Formula & Symmetry & Case & Theory & Remark & ⁶⁹Ga isotropic hyperfine coupling [MHz] & ⁶⁹Ga anisotropic hyperfine parameter b (A∥ = a + 2b) [MHz] \\
\hline
zinc-blende gallium monophosphide & F-43m & Sn substitutional on P (SnP), charge +1, spin 1, about C3v symmetry, nucleus: Ga with 3 P at 2.35 Å and 1 Sn at 2.53 Å, 2.53 Å from the atom with the most spin & DD-PBE0 on HSE06 geometries & the ground state is unsure; rough, as it's sensitive to the k-mesh; the isotropic part lacks core polarization & -41.8 & -1.41 \\
beta-Ga2O3 & C2/m & Ir on Ga's site, charge +1, spin 1/2, on the Ga site with 6 O at a mean 2.00 Å, about Cs symmetry, nucleus: Ga with 6 O at 1.92 to 2.10 Å, 3.1 Å from the atom with the most spin, mean of 2 alike & PBEsol on HSE06 geometries & the isotropic part lacks core polarization & -12.6 & 0.40 \\
wurtzite gallium mononitride & - & complex formed by a F substitutional on N and a Li substitutional on Ga (FN–LiGa), charge +1, spin 1/2, about Cs symmetry, nucleus: Ga with 4 N at 1.92 to 1.96 Å, 1.95 Å from the atom with the most spin, mean of 2 alike & HSE06 & the isotropic part lacks core polarization & -92.9 & 0.63 \\
zinc-blende GaAs & F-43m & N on As's site next to Se on As's site, charge 0, spin 1/2, about Cs symmetry, nucleus: Ga with 1 N at 2.07 Å and 3 As at 2.49 to 2.50 Å, 3.29 Å from the atom with the most spin & DD-PBE0 on HSE06 geometries & this charge is never the stable one; the cell is far too small for this state; rough, as it's sensitive to the k-mesh; the isotropic part lacks core polarization & 102 & 4.25 \\
monoclinic zirconium(IV) oxide & - & complex formed by a Ga substitutional on Zr and a Ge substitutional on Zr (GaZr–GeZr), charge 0, spin 1/2, about C1 symmetry, nucleus: Ga with 4 O at 1.89 to 1.94 Å, part of the defect, 2.46 Å from the atom with the most spin & HSE06 & a lower, rearranged state exists; the isotropic part lacks core polarization & -68.3 & -1.81 \\
indium gallium zinc oxide (InGaZnO4) & P2/m & Rh substitutional on Ga (RhGa), Ga and Zn ordered in rows, charge 0, spin 1, about Cs symmetry, nucleus: Ga with 5 O at 1.87 to 2.19 Å, 3.35 Å from the atom with the most spin, mean of 2 alike & DD-PBE0 on HSE06 geometries & the isotropic part lacks core polarization & 20.8 & 1.62 \\